Computed values

When Ni2Si [Fm-3m] is calculated with DFT (PBEsol) (remark: without LO-TO splitting), the highest phonon wavenumber at q = 0 (without LO–TO splitting) is 405 cm-1.
We ran MACE-MPA-0 (machine-learned potential) on Ga2IrO6 [Pnnm, #58] (remark: without LO-TO splitting) and found that its highest phonon wavenumber at q = 0 (without LO–TO splitting) is 684 cm-1.
We ran r2SCAN+D3(BJ) on C5H4Br2OS2 [C2/c] (remark: without LO-TO splitting) and found that its highest phonon wavenumber at q = 0 (without LO–TO splitting) is 3196 cm-1.
We ran DFT (PBEsol) on potarite (PdHg) [P4/mmm] (+3% shear strain between [100] and [001]) (remark: without LO-TO splitting) and found that its highest phonon wavenumber at q = 0 (without LO–TO splitting) is 171 cm-1.
When Hf2S8TaZr [P3m1, #156] is calculated with rVV10 (remark: without LO-TO splitting), the highest phonon wavenumber at q = 0 (without LO–TO splitting) is 345 cm-1.
When ordered Cs0.5Rb0.5H [P4/mmm, #123] (-2.4% biaxial strain in the (110) plane) is calculated with DFT (PBEsol) (remark: without LO-TO splitting), the highest phonon wavenumber at q = 0 (without LO–TO splitting) is 737 cm-1.
We ran SevenNet-l3i5 (machine-learned potential) on NiPd2Sn [P4/mmm, #123] (remark: without LO-TO splitting) and found that its highest phonon wavenumber at q = 0 (without LO–TO splitting) is 207 cm-1.
When Ti2ZrCo3 [P4/mmm] is calculated with MACE-MPA-0 (machine-learned potential) (remark: without LO-TO splitting), the highest phonon wavenumber at q = 0 (without LO–TO splitting) is 270 cm-1.
We ran SevenNet-0 (machine-learned potential) on MoIrCo6 [P4/mmm] (remark: without LO-TO splitting) and found that its highest phonon wavenumber at q = 0 (without LO–TO splitting) is 269 cm-1.
When GeSb2S4 [I-4m2] is calculated with DFT (PBEsol) (remark: without LO-TO splitting), the highest phonon wavenumber at q = 0 (without LO–TO splitting) is 223 cm-1.
When BC3W3 [Imm2, #44] is calculated with PET-OMat-S (machine-learned potential) (remark: without LO-TO splitting), the highest phonon wavenumber at q = 0 (without LO–TO splitting) is 1159 cm-1.
We ran SevenNet-0+D3(BJ) (machine-learned potential) on ordered LaIn0.5Ga0.5CO [P3m1, #156] (remark: without LO-TO splitting) and found that its highest phonon wavenumber at q = 0 (without LO–TO splitting) is 495 cm-1.
When CFe2Ge2HfY [Cm, #8] is calculated with PET-OMat-S (machine-learned potential) (remark: without LO-TO splitting), the highest phonon wavenumber at q = 0 (without LO–TO splitting) is 915 cm-1.
When AuCu3-type Sn3Y [Pm-3m, #221] is calculated with WC (remark: without LO-TO splitting), the highest phonon wavenumber at q = 0 (without LO–TO splitting) is 151 cm-1.
When Ag8Sn [I4/mmm] is calculated with DFT (PBEsol) (remark: without LO-TO splitting), the highest phonon wavenumber at q = 0 (without LO–TO splitting) is 150 cm-1.
We ran SevenNet-0 (machine-learned potential) on Mo4TaW4 [I4/mmm, #139] (remark: without LO-TO splitting) and found that its highest phonon wavenumber at q = 0 (without LO–TO splitting) is 193 cm-1.
When BeO [P42/mnm] (+0.5% biaxial strain in the (001) plane) is calculated with Tersoff (force field) (remark: without LO-TO splitting), the highest phonon wavenumber at q = 0 (without LO–TO splitting) is 1467 cm-1. When unstrained BeO (bromellite, P63mc) is measured, the highest zone-centre phonon is 1097 cm⁻¹ (Raman).
When LiNbPbRu [F-43m, #216] is calculated with DFT (LDA) (remark: without LO-TO splitting), the highest phonon wavenumber at q = 0 (without LO–TO splitting) is 400 cm-1.
We ran EAM (force field) on Ni2CuTi5 [Imm2] (remark: without LO-TO splitting) and found that its highest phonon wavenumber at q = 0 (without LO–TO splitting) is 316 cm-1.
When oxammite (C2H10N2O5) is calculated with r2SCAN+D3(BJ) (remark: without LO-TO splitting), the highest phonon wavenumber at q = 0 (without LO–TO splitting) is 3358 cm-1.
When Ba2GaTaO6 [I4/mmm] (on the lattice of Sr2GaTaO6) is calculated with DFT (PBEsol) (remark: without LO-TO splitting), the highest phonon wavenumber at q = 0 (without LO–TO splitting) is 860 cm-1.
When NbO6Sr2Ti [I4/m, #87] is calculated with MACE-MPA-0 (machine-learned potential) (remark: without LO-TO splitting), the highest phonon wavenumber at q = 0 (without LO–TO splitting) is 704 cm-1.
We ran DFT (r2SCAN) on SrPdIn [P-62m] (remark: without LO-TO splitting) and found that its highest phonon wavenumber at q = 0 (without LO–TO splitting) is 146 cm-1.
When N6Ti3W [Cmc21, #36] is calculated with PET-OMAD-S (machine-learned potential) (remark: without LO-TO splitting), the highest phonon wavenumber at q = 0 (without LO–TO splitting) is 934 cm-1.